First-principles data

At the r2SCAN+SOC level, tetragonal LuCu2ScO2Se2 [P4mm] shows a spin splitting of the valence band of 0.00 meV and a SOC-induced conduction-band spin splitting of 10 meV. At the r2SCAN level, tetragonal K6(SeO5)(SeO4) [P41212] shows a Bader partial charge averaged over K sites of 0.85 e, a Bader partial charge averaged over Se sites of 2.86 e and a Bader partial charge averaged over O sites of -1.20 e.